DFT results

Formula; Symmetry; Functional; Remark; Mixing enthalpy with respect to R3m InGaS₂ and R3m InGaTe₂ [meV per atom]
In₂Ga₂Te₃S; R3m, no. 160; r²SCAN+rVV10+SOC; doubtful: it includes the strain energy of another functional's geometry; 65.93
In2Ga2TeS3; R3m; PBEsol+D3(BJ); doubtful: it includes the strain energy of another functional's geometry; 60.42